Simulation summary

orthorhombic GaPt2Sc3 (space group #71) by AM05 -> calculated band gap E_g 0.00 eV
tetragonal V4Zr3HfGe4 (space group #107) by vdW-DF2 -> near-Fermi-level density of states (DOS, window half-width ≈ 0.4 eV) 0.561 states/eV per atom, energy of mixing ΔE_mix (reference states: HfVGe and ZrVGe, both in space group P4/nmm) 0.472 meV atom⁻¹
orthorhombic Al4AsSb3 (space group #25) by hybrid DFT (HSE06) -> ρ 4.118 g/cm³, average nearest-neighbour interatomic distance 2.573 Å, a 4.278 Å, b lattice parameter 8.563 Å, lattice constant c 6.034 Å, average distance d_avg from Al to the 4 nearest atoms 2.620 Å
monoclinic AlGa2InAs4 (space group #8), in the InGa2AlP4 lattice by DFT (r2SCAN) -> static relative permittivity 11.5
tetragonal Sc3SiN (space group #127) by hybrid DFT (HSE06) -> cell volume per atom 16.2 A^3/atom
Ge4As7N (space group R3) by r²SCAN+rVV10 -> heat of formation 0.23 eV per atom
trigonal ZnRbNaS2 (space group #156) by PET-OMat-S (machine-learned potential) (remark: doubtful: the cell is unstable against strain in DFT) -> elastic modulus C11 38.92 GPa, elastic modulus C12 30.91 GPa, elastic modulus C13 13.86 GPa, elastic modulus C33 62.33 GPa, elastic modulus C44 -16.24 GPa
2H-TaS2 (space group P63/mmc), +1.5% uniaxial strain along [1-100] by DFT (LDA) -> near-Fermi-level density of states (DOS, window half-width ≈ 0.2 eV) 0.807 states/eV per atom
SnHfO3 (space group R-3c) by DFT (r2SCAN) -> average electronic part of the relative permittivity 6.544, isotropically averaged refractive index n(λ → ∞) 2.558, Δn (n_e − n_o) 0.000
tetragonal GaHf2 (space group #139) by PET-OMAD-S (machine-learned potential) -> modulus of rigidity (Hill average) 34.70 GPa, Young's modulus E in the Hill approximation 94.21 GPa, elastic modulus C11 128.3 GPa, elastic modulus C12 109.0 GPa, elastic modulus C13 100.4 GPa, elastic modulus C33 118.9 GPa
B6Si (space group R-3m) by hybrid DFT (HSE06) (remark: without LO-TO splitting) -> ω_max(Γ) 1015 cm-1
tetragonal HfMgN2 (space group #141), +2.4% [100] uniaxial strain by hybrid DFT (HSE06) -> calculated band gap E_g 1.74 eV